crystal & symmetry & system & method & remark & result \\
\hline
Ni$_4$Ag$_3$ & I4/mmm & - & PBEsol & - & density of states within about 0.4 eV of the Fermi energy 1.112 states/eV per atom; spin polarization around the Fermi energy -57.91 %; maximum local spin moment 0.580 Bohr magnetons \\
YbSi$_3$ & I4/mmm & neutral interstitial hydrogen (H$_\text{i}$), in the ytterbium-rich limit, using a cell of 64 atoms & MACE-MPA-0 (machine-learned potential) & - & formation energy 0.71 eV \\
Sr$_2$PtH$_4$ & I4/mmm & neutral hydrogen-site vacancy (V$_\text{H}$) (1-fold site), 35-atom host supercell & HSE06 & - & computed widest DOS gap near the Fermi level E$_F$ 1.075 eV; computed HOMO-LUMO gap 1.075 eV; net spin magnetic moment per cell 1 Bohr magnetons; maximum local spin moment 0.300 Bohr magnetons \\
HfTiInN & P$\bar{3}$m1 & - & BEEF-vdW & - & density of states within about 0.2 eV of the Fermi energy 0.434 states/eV per atom \\
ordered Sn$_{0.625}$Ge$_{0.375}$O & Pmm2 & - & rev-vdW-DF2 & - & conduction-band effective mass 0.28 m_0 \\
As$_2$S$_2$Se & - & arsenic-site lead (Pb$_\text{As}$) (site 2 of 2) in a sheet, 1/8 substitution & HSE06 & doubtful & vacuum work function 6.23 eV \\
LaIrPd & Imma & - & vdW-DF & - & computed electronic band gap 0.00 eV \\
ordered GaP$_{0.625}$Sb$_{0.375}$ & R3 & neutral gallium-site vacancy (V$_\text{Ga}$) (next to 2 P and 2 Sb), 32-atom supercell, referenced to the pure elements & MACE-MPA-0 (machine-learned potential) & - & formation energy 1.46 eV \\
Ag3Al & C2/c & neutral Ag vacancy (next to 9 Ag and 3 Al), 32-atom cell, Ag-rich & N12 & doubtful: it includes the strain energy of another functional's geometry & formation energy 0.96 eV \\
CuTiGe & P6$_3$mc & - & WC & doubtful: it includes the strain energy of another functional's geometry & formation enthalpy -0.43 eV atom⁻¹ \\
InGeI3 & Cmcm & (110) surface, 4.1 Å film & HSE06 & doubtful: the cell's symmetry or starting geometry may have kept it from a lower structure & surface energy σ 0.20 J/m2 \\
In$_6$GaAs$_7$ & I$\bar{4}$m2 & neutral interstitial lithium (Li$_\text{i}$), 28-atom supercell, referenced to the pure elements & PBEsol & - & formation energy -0.20 eV \\
ordered Ba$_{0.75}$Ca$_{0.25}$ & Fm$\bar{3}$m & neutral calcium-site vacancy (V$_\text{Ca}$), 32-atom host supercell & PBEsol & - & density of states within about 0.4 eV of the Fermi energy 1.604 states/eV per atom \\
(110)-oriented Pd$_8$Sn surface & I4/mmm & 17.6 Å thick film & SevenNet-l3i5 (machine-learned potential) & - & surface energy σ 1.37 J/m2 \\
MgAu$_7$Al$_2$ & I4/mmm & - & PET-MAD-S 1.6 (machine-learned potential) & - & shear modulus (VRH average) 16.69 GPa; VRH Young's modulus 47.51 GPa; Poisson's ratio (Voigt–Reuss–Hill average) 0.423; polycrystalline longitudinal elastic wave velocity v$_l$ 3.066 km s⁻¹; transverse elastic wave velocity in the polycrystal 1.120 km s⁻¹; θ$_D$ from elastic constants 144.0 K \\
Ti2GaC MAX phase & P63/mmc & Ru substituting for Ti, 1 in 16 & r²SCAN+SOC & - & density of states within about 0.4 eV of the Fermi energy 0.420 states/eV per atom \\
L21 MnFe$_2$Al & - & - & LDA & not the ground state & density of states within about 0.4 eV of the Fermi energy 1.017 states/eV per atom; spin polarization around the Fermi energy 67.61 %; maximum local spin moment 2.017 Bohr magnetons \\
CdSn$_2$Te$_3$ & I4/mmm & tin-site germanium (Ge$_\text{Sn}$), 1/10 substitution & HSE06 & - & density of states within about 0.4 eV of the Fermi energy 0.132 states/eV per atom \\
Ga$_2$Se$_5$ & I4/m & - & PET-MAD-S 1.6 (machine-learned potential) & - & volume per atom 25.3 A^3/atom \\
AcHO2 & P21/m & - & r²SCAN & - & formation enthalpy -2.74 eV atom⁻¹ \\
half-Heusler NbCoGe & - & - & PBEsol+DMFT & - & maximum long-time d-shell magnetic moment in the paramagnetic phase 0.039 Bohr magnetons; max. instantaneous d moment 1.719 Bohr magnetons \\
(100)-oriented Th$_2$Pd$_2$In surface & P4/mbm & 11.7 Å thick film & PBEsol & - & density of states within about 0.2 eV of the Fermi energy 0.874 states/eV per atom \\
CaRuFeP$_2$ & I$\bar{4}$m2 & phosphorus-site arsenic (As$_\text{P}$), 1/10 substitution & HSE06 & - & substitution energy E$_{sub}$ 0.75 eV \\
OsO$_2$Cl$_2$ & I4/mmm & sheet, 1-layer slab & r²SCAN+D3(BJ) & doubtful & density of states within about 0.2 eV of the Fermi energy 0.601 states/eV per atom; spin polarization around the Fermi energy -47.49 %; maximum local spin moment 0.428 Bohr magnetons \\
Cs2SnBrI3 & Immm & S substituting for I (6-fold site), 1 in 15 & LDA & - & computed widest DOS gap near the Fermi level E$_F$ 0.824 eV; computed HOMO-LUMO gap 0.000 eV \\
CuIn2Se3Cl & Cm & - & HSE06 & - & formation enthalpy -0.71 eV atom⁻¹ \\
(0001)-oriented Ru$_2$Co surface & P$\bar{3}$m1 & 18.9 Å thick film & optB88-vdW & - & vacuum work function 5.20 eV \\
V$_4$PS$_8$ & F$\bar{4}$3m & neutral sulfur-site vacancy (v$_\text{S}$) (4-fold site), 26-atom supercell, referenced to the pure elements & PBEsol & - & formation energy 1.79 eV \\
CaNi$_4$O$_8$ & R$\bar{3}$m & oxygen-site nitrogen (N$_\text{O}$) (site 1 of 2), 1/16 substitution & r²SCAN & - & a-axis lattice constant 5.630 Å; c 16.68 Å; average distance from the dopant site to its 3 nearest neighbors 1.888 Å; volume change per atom -1.006 % \\
CdZn2Te3 & C2221 & neutral Cd-on-Zn antisite (site 1 of 2), 24-atom cell, from the pure elements & r²SCAN & - & formation energy 0.09 eV \\
SnSb$_2$Te$_4$ & R$\bar{3}$m & tin-site gallium (Ga$_\text{Sn}$), dopant: Ga, 14.3% & r²SCAN+rVV10 & - & a-axis lattice constant 4.320 Å; c 41.83 Å; average distance from the dopant site to its 6 nearest neighbors 3.056 Å; volume change per atom -1.258 % \\
KMoPO$_5$Cl & P4/nmm & phosphorus-site selenium (Se$_\text{P}$), 1/4 substitution & PBEsol & doubtful: two programs disagree under PBEsol & substitution energy E$_{sub}$ 5.08 eV \\